Computed values

r²SCAN+rVV10 run on Ag1 Ni1 P1 S4 [P1] finished: cell volume per atom = 19.0 Å^3/atom
r²SCAN+rVV10 run on Mg1 Te4 Ti2 [Fd-3m] finished: E_form = -0.84 eV/atom
r²SCAN run on O5 Sc3 [C2/m] finished: density ρ = 4.03 g/cc, formation energy ΔE_cp relative to the most competing phases = 113 meV per atom, E_coh = 6.79 eV/atom
GGA-PBEsol run on Ni9 Sn1 [P4/mmm] (remark: the magnetic order is undecided) finished: largest atomic magnetic moment = 0.72 μ_B, saturation magnetization = 0.39 T, spin polarization ratio at the Fermi energy (absolute value) = 77 %, E(lowest non-FM order) − E(FM) = 0.0 meV per magnetic atom
r²SCAN+rVV10 run on Mg1 N4 Sn5 [P-3m1] finished: E_form = -0.15 eV/atom
r²SCAN run on C2 Cr5 Se1 [P1] finished: largest atomic magnetic moment = 3.47 μ_B, saturation magnetization = 0.48 T, spin polarization ratio at the Fermi energy (absolute value) = 21 %
SCAN run on As3 Cs2 [Fmmm] finished: magnetic moment per atom = 0.00 Bohr magnetons per atom
HSE run on Cs2 Na2 O11 P2 Tc2 [P-1] finished: calculated energy gap = 2.96 eV
r²SCAN run on GaSi5 [Cmce] finished: E_form = 0.02 eV/atom
r²SCAN run on Li3 Nb1 O3 [P3] finished: magnetic moment per atom = 0.00 Bohr magnetons per atom
r²SCAN run on B2 Be1 C1 [C2] finished: cell volume per atom = 7.8 Å^3/atom
r²SCAN+U run on NiSi2O5 [Pbam] finished: calculated minimum direct band gap = 3.73 eV